Computed values

HSE06+SOC predicts that n-type conduction in RbY(SeO3)Cl2 [P-1] (remark: The electrons are so heavy that they may hop rather than move in bands, which the calculation assumes) has a maximum S²σ/τ at room temperature of 15 ×10¹⁰ W/(m K² s), a maximum S²σ/τ at 600 K of 21 ×10¹⁰ W/(m K² s) and a maximum S²σ/τ at 900 K of 23 ×10¹⁰ W/(m K² s).